compound & space group & case & method & result \\
\hline
Ba2Sc2O5 & Pbam & at a pressure of 6 GPa & HSE06 & unit-cell edge length a 5.857 Å; b-axis lattice constant 11.59 Å; cell parameter along the c axis 3.939 Å; density 5.524 g/cc; mean NN distance 2.143 Å; distance from barium to the closest atom in its first coordination shell 2.642 Å \\
In2Al2NAs3 & Pmm2 & uniaxial [001] strain of +1% & r²SCAN & unit-cell edge length a 3.988 Å; b-axis lattice constant 7.884 Å; cell parameter along the c axis 5.527 Å; density 4.992 g/cc; mean NN distance 2.258 Å; distance from aluminum to the closest atom in its first coordination shell 1.906 Å \\
C8H10N14O4 & P-1 & (001) plane strained biaxially by +1% & HSE06+D3 & unit-cell edge length a 5.425 Å; b-axis lattice constant 6.927 Å; cell parameter along the c axis 10.41 Å; density 1.675 g/cc; mean NN distance 1.176 Å; distance from hydrogen to the closest atom in its first coordination shell 1.015 Å \\
ScFeC2 & P4/nmm & - & PBEsol & unit-cell edge length a 3.310 Å; cell parameter along the c axis 7.230 Å; density 5.232 g/cc; mean NN distance 1.755 Å \\